Calculated properties

F-terminated amorphous Al2O3 (7.2 F nm⁻²), reaction Ru(PhEt)(Et-chd) → Ru(PhEt)* + Et-chd (Ru(PhEt)(Et-chd) = (1-ethyl-1,4-cyclohexadiene)(ethylbenzene)ruthenium), lateral cell area 1.11 nm², under 10 Pa of gas
functional: transition-state theory on HSE06-D3(BJ)//r2SCAN+rVV10
remark: not checked against measurements; one patch of a glass that a learned potential made; the slab has a lower form
Arrhenius activation energy for desorption of the gaseous product at 250 °C: 0.45 eV
decadic logarithm of the rate constant for release of the gaseous product from the surface in s⁻¹ at 250 °C: 12.0

amorphous Ta2O5 with 4.7 OH per 100 Å² of surface, reaction [C4H10O3P]* + Ru(tmm)(CO)3 → [C4H10O3P]Ru(tmm)(CO)2* + CO (Ru(tmm)(CO)3 = tricarbonyl(trimethylenemethane)ruthenium) at a full inhibitor layer of butylphosphonic acid (bound by BuPO3H2 + OH* → PC4H10O3* + H2O; 4.7 per nm²), lateral cell area 1.27 nm², under 10 Pa of gas
functional: transition-state theory on r2SCAN+rVV10
remark: not checked against measurements; one patch of a glass that a learned potential made; the separated products may be too high; the slab has a lower form; with estimated vibrations
Arrhenius activation energy for desorption of the gaseous product at 250 °C: 0.10 eV
log10 of the product desorption prefactor in s⁻¹ (250 °C): 12.6
decadic logarithm of the rate constant for release of the gaseous product from the surface in s⁻¹ at 250 °C: 11.6

bare (110) face of tungsten, reaction C6H9* + H2 → BuCCH + H* at a full inhibitor layer of 1-hexyne (bound by BuCCH → C6H9* + ½ H2; 5.4 per nm²), lateral cell area 1.48 nm², under 10 Pa of gas
functional: transition-state theory on r2SCAN+rVV10
remark: this method missed its lab check on layers' densities and losses
Arrhenius activation energy for desorption of the gaseous product at 250 °C: 4.17 eV
log10 of the product desorption prefactor in s⁻¹ (250 °C): 20.5
decadic logarithm of the rate constant for release of the gaseous product from the surface in s⁻¹ at 250 °C: -19.6

native cobalt oxide, modelled as wurtzite CoO(0001) with 5.7 bridging OH/nm², reaction O-H* + HfCp(NMe2)3 → O-Hf(C5H5)(NMe2)2* + HNMe2 (HfCp(NMe2)3 = (cyclopentadienyl)tris(dimethylamido)hafnium), lateral cell area 1.40 nm², under 10 Pa of gas
functional: transition-state theory on HSE06-D3(BJ)//r2SCAN+rVV10
remark: not checked against measurements; an upper limit
Arrhenius activation energy for desorption of the gaseous product at 250 °C: 0.43 eV
decadic logarithm of the rate constant for release of the gaseous product from the surface in s⁻¹ at 250 °C: 12.4

amorphous SiO2 with 4.1 OH per nm², reaction C8H18O3P* + H2O → OctPO3H2 + OH* at a full inhibitor layer of octylphosphonic acid (bound by OctPO3H2 + OH* → PC8H18O3* + H2O; 4.1 per nm²), 1.45 nm² cell, gas at 10 Pa
functional: transition-state theory on optB88-vdW//r2SCAN+rVV10
remark: r2SCAN+rVV10 missed its lab check on layers' densities and losses; one patch of a glass that a learned potential made; the reference surface relaxed to a lower form; the slab has a lower form
Arrhenius activation energy for desorption of the gaseous product at 250 °C: 1.71 eV
decadic logarithm of the rate constant for release of the gaseous product from the surface in s⁻¹ at 250 °C: 5.8

chlorinated monoclinic HfO2(-111), with 2.3 terminal Cl and 6.9 bridging Cl per nm², reaction Cl* + Hf(NEtMe)4 → NEtMe* + HfCl(NEtMe)3 (Hf(NEtMe)4 = tetrakis(ethylmethylamido)hafnium), 1.31 nm² cell, gas at 10 Pa
functional: transition-state theory on rev-vdW-DF2//r2SCAN+rVV10
remark: not checked against measurements; includes the strain of a crowded layer
Arrhenius activation energy for desorption of the gaseous product at 250 °C: 0.61 eV
decadic logarithm of the rate constant for release of the gaseous product from the surface in s⁻¹ at 250 °C: 11.6

amorphous WO3 with 4.1 OH per nm² (a model of tungsten's native oxide), carrying the product of O-H* + Mo(cht)(CO)3 → O-Mo(CO)3(cht·H)*, reaction Mo(CO)3(cht·H)* + H2 → MoH(CO)3* + cht·H2, 1.46 nm² cell, gas at 10 Pa
functional: transition-state theory on rev-vdW-DF2//r2SCAN+rVV10
remark: not checked against measurements; one patch of a glass that a learned potential made; other bonds change too; the precursor's own reaction is doubtful
Arrhenius activation energy for desorption of the gaseous product at 250 °C: 0.74 eV
decadic logarithm of the rate constant for release of the gaseous product from the surface in s⁻¹ at 250 °C: 11.4

pristine TiN(100), reaction C12H28NSi* + H2 → SiMe2(nOct)(NMe2) + H* at a full inhibitor layer of (dimethylamino)dimethyl(octyl)silane (bound by SiMe2(nOct)(NMe2) → SiC12H28N* + ½ H2; 1.1 per nm²), lateral cell area 1.78 nm², under 10 Pa of gas
functional: transition-state theory on optB88-vdW//r2SCAN+rVV10
remark: r2SCAN+rVV10 missed its lab check on layers' densities and losses; the reference surface relaxed to a lower form
Arrhenius activation energy for desorption of the gaseous product at 250 °C: 2.28 eV
decadic logarithm of the rate constant for release of the gaseous product from the surface in s⁻¹ at 250 °C: -1.2